compound	symmetry	system	method	result
ClIn2P	Pmn2_1	-	MACE-MPA-0 (machine-learned potential)	volume per atom 25.7 Å^3/atom
GeSSeSn	R3m	(0001)-plane biaxial strain: -2%	LDA	strain energy 5.471 meV atom⁻¹; mean in-plane stress (negative in compression) -1.962 GPa